DFT results

[r2SCAN] magnesium cadmium sulfide (MgCd₅S₆) (Cm, monoclinic), -3.6% biaxial strain parallel to (010) (remark: without LO-TO splitting): highest zone-center phonon frequency = 357 cm⁻¹
[LDA] ZnSnBi₂ intermetallic (R3m, rhombohedral): formation energy = 0.1 eV per atom
[r2SCAN+D3(BJ)] calcium hafnium oxide (Ca₂Hf₃O₈) (C2/m, monoclinic) (remark: doubtful): hole mass (harmonic mean over directions) = 1.950 m_e
[HSE06] Ba2ZnO3 (Immm): density = 6.324 g/cm³, mean distance to the nearest neighbour = 2.375 Å, lattice constant a = 3.468 Å, lattice constant b = 5.315 Å, lattice constant c = 11.06 Å, mean distance from the Ba site to its 6 nearest neighbours = 2.688 Å
[r2SCAN] Ga3BP4 (R3m), -2% uniaxial strain along [0001]: lowest optical phonon at the zone centre (negative if imaginary) = 71.69 cm⁻¹
[OFR2] scandium aluminum fluoride (ScAlF₆) (R3̄, rhombohedral): volume = 13 Å³ per atom
[r2SCAN] Hf₂Ta₃Rh intermetallic (R3̄m, rhombohedral): volume = 19 Å³ per atom
[HSE06] Hg₅Se₂Te₃ (R3m, rhombohedral), -0.75% strain applied along the [11̄00] axis: calculated band gap = 0.0 eV
[r2SCAN] francium thallium indium chloride (Fr₂TlInCl₆) (Fm3̄m, cubic): volume = 35 Å³ per atom
[PET-OMAD-S+D3(BJ) (machine-learned potential)] Al2PSb (R3m): volume = 24 Å³ per atom
[LDA] hafnium zirconium bismuth phosphide (Hf₃ZrBi₂P₂) (P3m1, trigonal): density of states within about 0.2 eV of the Fermi level = 0.260 states/eV per atom
[r2SCAN+D3(BJ)] Nb₂MoS₅Se (Cm, monoclinic): formation energy = -1.2 eV per atom